Computed values

amorphous Ga2O3, Ga atom (bonded to 4 O; to 5 O without the defect; 3.94 Å from the defect) at an O vacancy with one H 3.0 Å away (charge -1; as H on metal; the missing O was bonded to 3 Ga; the metals nearest to the vacant site are Ga at 1.0 Å, Ga at 1.8 Å, Ga at 2.5 Å, Ga at 3.0 Å and Ga at 3.2 Å) | r2SCAN (remark: not checked against measurements; a learned potential made the glass; metals trap two of the electrons; includes a lasting rearrangement of the glass; without the cell's charged background, about 0.2 eV higher per unit of positive charge; with the core hole its sign may differ) | Ga 1s binding energy shift in the initial-state approximation, relative to the Ga mean in the pristine film: -0.12 eV | defect-induced initial-state shift in the Ga 1s binding energy of the same atom: 0.00 eV
a-Ga-Zn-O (cation ratio Ga:Zn = 2:1), Ga atom (bonded to 4 O; 2.51 Å from the defect) at interstitial H (charge -1; as H on metal; nearest metals Ga at 1.5 Å, Ga at 2.5 Å, Ga at 2.8 Å, Ga at 3.0 Å and Ga at 3.1 Å) | r2SCAN (remark: not checked against measurements; a learned potential made the glass; usually not the lowest form at this charge; without the cell's charged background, about 0.2 eV higher per unit of positive charge; with the core hole its sign may differ) | Ga 1s binding energy shift in the initial-state approximation, relative to the Ga mean in the pristine film: 0.15 eV | defect-induced initial-state shift in the Ga 1s binding energy of the same atom: 0.06 eV
a-In-Ga-O (cation ratio In:Ga = 3:1), Ga atom (bonded to 4 O; 2.95 Å from the defect) at an O vacancy with one H 2.6 Å away (charge -1; as H on metal; the missing O was bonded to 3 In; the metals nearest to the vacant site are In at 1.6 Å, In at 2.2 Å, In at 2.5 Å, In at 2.8 Å and Ga at 3.0 Å) | r2SCAN (remark: not checked against measurements; a learned potential made the glass; it may ionize in a larger cell; metals trap two of the electrons, and in HSE06 such forms are almost never as stable as charge +1; without the cell's charged background, about 0.2 eV higher per unit of positive charge; with the core hole its sign may differ) | Ga 1s binding energy shift in the initial-state approximation, relative to the Ga mean in the pristine film: 0.03 eV | defect-induced initial-state shift in the Ga 1s binding energy of the same atom: -0.02 eV
non-crystalline In–Ga–Zn oxide with [In]:[Ga]:[Zn] = 3:1:1, Ga atom (bonded to 4 O; to 5 O without the defect; 3.86 Å from the defect) at an O vacancy holding two H (charge 0; as two H on metals; the missing O was bonded to 2 In and 1 Ga; nearest metals In at 1.8 Å, Ga at 2.0 Å, In at 2.9 Å, Zn at 3.1 Å and In at 3.3 Å) | r2SCAN (remark: not checked against measurements; a learned potential made the glass; includes a lasting rearrangement of the glass; with the core hole its sign may differ) | Ga 1s binding energy shift in the initial-state approximation, relative to the Ga mean in the pristine film: 0.61 eV | defect-induced initial-state shift in the Ga 1s binding energy of the same atom: 0.58 eV